DFT results

| Compound | Symmetry | Theory | Result |
|---|---|---|---|
| I$_2$Te$_5$ | R-3m, no. 166 | vdW-DF-cx | density 6.27 g/cc; Fermi-level density of states 0.03 per eV per atom |
| KMoON | P63mc | r2SCAN+rVV10 | formation energy per atom -1.26 eV atom⁻¹ |
| Sr2PtZnGe2 | Pmmn | r2SCAN+rVV10 | max. atomic moment 0.11 μB; volume magnetization μ$_{0M}$ 0.04 T; unsigned degree of spin polarisation at E$_F$ 40 % |
| PbPd$_5$Si | P4/mmm, no. 123 | PBEsol | 300 K nanowire resistivity for a square cross section 8 nm on a side 45.4 micro-ohm cm |